Compound  Space group  Case  Method  Remark  Result
SiH3(NMe2) adsorbed on diamond(100)-(2×1), with one H on each dimer atom  -  intact molecule, surface coverage 0.99 nm^-2  r2SCAN+rVV10  not checked against measurements  E_ads (negative for stable adsorption) -0.41 eV
the gas-phase protolysis RuOF4 + N2H4 → RuO(NH2NH)F3 + HF  -  -  ωB97M-V//ωB97X-D3(BJ)  this method missed its lab check on transition metals' reaction enthalpies  enthalpy change of the reaction at 298 K -124.8 kJ/mol; reaction Gibbs free energy (T = 100 °C, p = 1 bar) -120.2 kJ/mol; reaction Gibbs free energy (T = 200 °C, p = 1 bar) -119.2 kJ/mol; reaction Gibbs free energy (T = 300 °C, p = 1 bar) -118.5 kJ/mol; reaction Gibbs free energy (T = 400 °C, p = 1 bar) -118.0 kJ/mol
gas-phase ion-pair formation e⁻ + c-C4H6F2 → C4H6F⁺ (SMILES F[C]1CCC1) + F⁻ + e⁻  -  parent molecule: 1,1-difluorocyclobutane  ωB97M-V//ωB97X-D3(BJ)  not checked against measurements  thermochemical threshold at 0 K 8.92 eV
RhH adsorbed on Rh(111)  -  -  rev-vdW-DF2  -  nearest-neighbour distance from adsorbate Rh to surface Rh 2.47 angstrom; shortest H-Rh distance (adsorbate H, surface Rh) 1.80 angstrom; Rh–H bond distance in the adsorbate 1.67 angstrom
adsorbed CH3Br on Al-terminated Al3Ti(110)  -  -  r2SCAN+rVV10//rev-vdW-DF2  the same calculation in rev-vdW-DF2 missed its lab check on binding energies  ΔG of adsorption at 200 °C and a pressure of 10 Pa, harmonic adsorbate model 0.68 eV; ΔG of adsorption at 300 °C and a pressure of 10 Pa, harmonic adsorbate model 0.89 eV; ΔG of adsorption at 400 °C and a pressure of 10 Pa, harmonic adsorbate model 1.09 eV
dissociative electron attachment to gas-phase SiH2FCl yielding Cl⁻ and SiH2F  -  -  ωB97M-V//ωB97X-D3(BJ)  not checked against measurements  thermochemical threshold at 0 K 1.37 eV
[Ti(C2H7O7P2)(OH)(H2O)3]2+ in water  -  octahedral, singlet, ligand bound by 2 phosphoryl O, protonated at alcohol O and phosphoryl O ×3; ligand, in any protonation state: 1-hydroxyethane-1,1-diphosphonate  ωB97M-V/SMD//B3LYP-D4 with 12 explicit outer waters  -  total IAO charge of the explicit outer hydration shell 0.97 e
a Si dangling bond (backed by two Si and one Ge) near the interface of HfO2/SiO2 on Si0.75Ge0.25(001) strained to Si  -  0.4 Å into the Si0.75Ge0.25 from interface 1, the upper (001) face of Si0.75Ge0.25 against SiO2, total charge +1, reaction: Si-H + H on an anion → bare Si + H2  HSE06  one path at one site in one model; the reactants have a lower arrangement; this method missed its lab check  initial state (IS) energy with the zero set at the noninteracting neutral dangling bond, gas-phase H2 and Si0.75Ge0.25 valence-band-edge hole -0.25 eV
vapor-phase oxidative addition (OA) step Pt(PF3)3 + H2 → PtH2(PF3)3  -  -  ωB97M-V//ωB97X-D3(BJ)  this method missed its lab check on activation energies; part of the path wasn't followed, so the barrier may be higher  enthalpy change at 298 K from the separated reactants to the singlet activated complex of step 2 of 2 17.8 kJ/mol
a-In-Ga-O (cation ratio In:Ga = 3:1)  -  In atom (bonded to 6 O at 2.09 to 2.21 Å), non-defective cell, melt-quench realization 1  LAK on r2SCAN geometries  such values missed their lab check, which had only other elements; a learned potential made the glass  C_Q (e²qQ/h) of ¹¹⁵In 135 MHz
SiCl* → Cl* + Si* on Si-terminated tetragonal MoSi2(112)  -  -  r2SCAN+rVV10//rev-vdW-DF2  the same calculation in rev-vdW-DF2 missed its lab check; the surface itself rearranges; the saddle has no imaginary mode on a rigid slab; the saddle is mainly another motion than the bond's breaking  activation energy from the adsorbed reactant 0.52 eV
polar o-phase (Pca21) ZrO2 (101) film with 8 layers of metal ions and vacuum on both sides  -  polar axis along c, under +1.5% biaxial strain, clean surfaces  r2SCAN+rVV10  not checked against measurements; it may have no barrier to the lower form; only metastable  cation layer 1–2 spacing (numbering from the +P face) 1.312 angstrom; cation layer 2–3 spacing (numbering from the +P face) 2.175 angstrom; cation layer 3–4 spacing (numbering from the +P face) 1.591 angstrom; cation layer 4–5 spacing (numbering from the +P face) 1.873 angstrom; cation layer 5–6 spacing (numbering from the +P face) 1.780 angstrom; cation layer 6–7 spacing (numbering from the +P face) 2.018 angstrom
gas-phase electron-impact dissociative ionization e + C3H6 → C2H3⁺ + CH3 + 2e  -  parent molecule: propene  ωB97M-V//ωB97X-D3(BJ)  -  thermochemical threshold at 0 K 12.78 eV
near-interfacial V_In defect containing 2 added H atoms, a-Al2O3 on a-In3GaZn2O8  -  at a depth of 2.3 Å in amorphous In3GaZn2O8 from interface 1  HSE06  one site in one model; the defect moves or rebonds away from this site; not checked against measurements  dissociation energy into 2 separate interstitial H atoms 5.3 Å into amorphous In3GaZn2O8 (positive if bound), Fermi level at midgap in amorphous In3GaZn2O8 0.03 eV
CF4 on free-standing single-layer h-BN  -  intact molecule, surface coverage 0.74 nm^-2  r2SCAN+rVV10  -  E_def(surface) 0.00 eV; adsorbate distortion energy 0.00 eV; adsorbate-slab interaction energy, excluding deformation energies -0.21 eV; ΔEc,nl on adsorption (nonlocal dispersion term) -0.14 eV; change in zero-point energy upon adsorption 0.01 eV; top harmonic vibrational wavenumber of the adsorbate 1239 cm-1
bare Co(0001) slab  -  Cl atom (bonded to 3 Co of the surface) of reacted MoCl5 (split into Cl4Mo (on Co) and Cl (on Co)), coverage = 1.19/nm2  r2SCAN ΔSCF on r2SCAN+rVV10 geometries  its lab check passed, but had no case like this; other products may be lower  Cl 2p3/2 core-level binding energy (CLBE, Fermi-level reference, aligned to one measured peak) 198.49 eV
gas-phase EI fragmentation AlCl(OH) + e⁻ → [Al(OH)]⁺ + Cl + 2e⁻  -  -  r2SCAN-D4//ωB97X-D3(BJ)  not checked against measurements  thermochemical threshold at 0 K 12.03 eV
otherwise unpassivated Al0.25Ga0.75N(10-10) surface  -  reaction NH3(g) + CH3* → NH2* + CH4(g) (exchange with a surface group; the molecule's H atom bonds to the surface group's C atom, and the rest of the molecule stays on the surface) at a surface Ga atom, H adsorbed on a neighbouring N atom, 1.29 nm² slab cell  r2SCAN+rVV10  not checked against measurements; one random arrangement of the alloy  pre-reaction adsorption energy, negative when bound -1.70 eV; reaction energy ΔE, separated reactants → separated products -0.47 eV; ΔE_rxn from the separated reactants to the adsorbed products, prior to desorption -0.75 eV; desorption energy of the gaseous product 0.28 eV
the reactant complex of the gas-phase ligand exchange Pt(MeCp)(CH3)3 + AlH3 → PtH(MeCp)(CH3)2 + AlH2(CH3)  -  singlet  ωB97M-V//ωB97X-D3(BJ)  not checked against measurements  relative enthalpy at 298 K (vs. separated reactants) -66.0 kJ/mol
alpha-Al2O3  R-3c  substitutional Ta on the Al site, q = +2, w/o free-carrier scattering, directional avg.  r2SCAN + T-matrix and Boltzmann transport  this method missed its lab check on dopants that give free carriers; the defect's scattering is probably a little low; may not be converged in the phonon mesh  lattice heat conductivity for 1 × 10¹⁷ defects per cubic centimetre at 300 K 39.5 W/(m·K); lattice thermal conductivity κL (300 K, 1e18 defects/cm³) 39.1 W/(m·K); phonon thermal conductivity at 300 K and a defect density of 1 × 10¹⁹ cm⁻³ 36.1 W/(m·K); 300 K lattice thermal conductivity at a defect density of 1E20 cm-3 25.4 W/(m·K); κL at 300 K with 1 × 10²¹ defects/cm³ 10.3 W/(m·K)
W adatom (single) on W(110), top layer W_3Ti in composition  -  -  r2SCAN+rVV10  not checked against measurements; the added element's arrangement is assumed  hopping diffusion barrier E_hop along the lowest-barrier direction 1.617 eV
amorphous SiO2 surface carrying 4.1 × 10¹⁴ OH/cm²  -  band of the Si-O stretch of OH bonded to Si (mixed with the bend of OH bonded to Si; motion of the slab's own bonds; the highest in wavenumber of 3 such; one mode per cell) at the reacting site after the step O-SiHCl2* + H2O → O-SiHCl(OH)* + HCl (earlier: SiHCl3 binds at O-H and loses Cl as HCl), slab model with a cell area of 1.5 nm²  rev-vdW-DF2  not checked against measurements; one small patch, and a learned potential made the glass; the product may have lower forms  IR intensity per cell with the field normal to the surface 20 km/mol
Ti substituting for Ni at the (110) twin boundary in MnP-type NiSi  -  one solute atom per 0.68 nm²  RPBE  not checked against measurements; the fracture surfaces are metastable  Rice-Wang ΔW_sep per solute, no solute migration to a better surface site after cleavage (< 0 embrittling) 0.07 eV
interstitial H segregated to the B20 CoSi(001)/TiN(111) interface with N termination of the TiN  -  A = 1.15 nm² per solute, coincidence lattice of 6:15 surface meshes, azimuthal rotation 0°, TiN strained by 1.5% and -2.4%  r2SCAN  this method missed its lab check; an idealized interface, with no sites tried inside the TiN; may not be fully relaxed; the host has moments that may be an artifact; the interface was relaxed in a higher electronic state  change in Griffith work of interfacial separation per solute atom (Rice-Wang, negative if embrittling), solute on the CoSi fracture surface -0.44 eV; shift in the work of separation per unit interface area due to segregation, for cleavage leaving the solute on CoSi -0.06 J/m^2
wurtzite-type ZnO containing 8.33 at.% substitutional selenium on an anion basis  -  Zn48O44Se4 periodic cell, no epitaxial constraint, relaxed lattice  r2SCAN+rVV10  -  mean atomic charge of Zn from Bader analysis 1.25 e; mean atomic charge of O from Bader analysis -1.28 e; mean atomic charge of Se from Bader analysis -0.90 e
two-atom system of uncharged Li and Cr in free space  -  different orbitals for different spins, lowest state found  scalar-relativistic ωB97M-V  unlike r2SCAN's  Nα − Nβ at R = 0.2 Å 1; Nα − Nβ at R = 0.25 Å 1; Nα − Nβ at R = 1.2 Å 3
gaseous SeF4⁻  -  doublet, anion of: selenium tetrafluoride  ωB97X-D3(BJ)  -  zero-point energy EZP 0.183 eV; lowest vibrational frequency in the harmonic approximation 120 cm-1; maximum harmonic vibrational wavenumber 544 cm-1
non-crystalline HfO2 with 6.7 surface OH groups per square nanometer  -  reaction O-H* + WCl5 → O-WCl4* + HCl, 1.19 nm² supercell, gas pressure 10 Pa  transition-state theory on ωB97M-V//r2SCAN+rVV10  r2SCAN+rVV10 missed its lab check on sticking probabilities; a higher saddle may lie on the way; includes a rearrangement of the surface; one patch of a glass that a learned potential made; other bonds change too; the saddle may be that of another motion; with estimated vibrations  activation energy for reaction out of the adsorbed state from the Arrhenius equation at 250 °C 0.89 eV; log10[k(250 °C)/s⁻¹] for the adsorbed precursor state reacting 3.4
interstitial H at the metastable form of the coincidence interface of tetragonal MoSi2(110) with O-terminated α-quartz SiO2(0001)  -  most stable interstitial site, one solute atom per 1.59 nm², matched at 9:7 surface cells, rotated by 19°, SiO2 strained by 4.4% and 4%  r2SCAN  not checked against measurements; an idealized interface, with no sites tried inside the SiO2; the partner has distorted; the clean interface may be only metastable; the host has moments that may be an artifact  E_segr vs interstitial solute in bulk MoSi2 (<0 = bound) -1.92 eV
gas-phase reaction V(NEtMe)4 → V(NEtMe)3 + NEtMe  -  -  a collision-limit estimate on r2SCAN-D4//PBE0-D3(BJ)  not checked against measurements  log10 k∞ (s⁻¹), upper bound, 200 °C -10.7; log10 k∞ (s⁻¹), upper bound, 300 °C -5.3; log10 k∞ (s⁻¹), upper bound, 400 °C -1.4
vacant Si site on the Si-terminated (021) facet of TiSi2 in the C49 structure  -  unreconstructed  r2SCAN + transition-state theory with r2SCAN vibrations  this method missed its lab check on pure metals' adatoms; another, rearranged cut of this plane is lower; this ideal face wouldn't be stable in equilibrium  base-10 logarithm of the defect diffusion coefficient (cm²/s) across [100] at 300 °C -14.3; log10 of the mass-transfer surface diffusivity δs·Ds in cm^3/s across [100] at 100 °C, stoichiometric composition -34.4; log10 of the mass-transfer surface diffusivity δs·Ds in cm^3/s across [100] at 300 °C, stoichiometric composition -25.9; log10 of the mass-transfer surface diffusivity δs·Ds in cm^3/s across [100] at 400 °C, stoichiometric composition -23.6
CH3 on the Al-terminated CuAl2(001) slab (θ phase, initial O adatom density 10.9 per nm²)  -  periodic surface cell of 1.46 square nanometres  rev-vdW-DF2  this method missed its lab check on clean surfaces; the surface itself rearranges; an adsorbed state may be short-lived; the layer has a lower arrangement that the search missed; may include a further rebuilding of the surface  adsorption energy (negative values indicate binding) -2.75 eV; ΔΔE_ads vs. clean surface (positive = weaker binding) -0.48 eV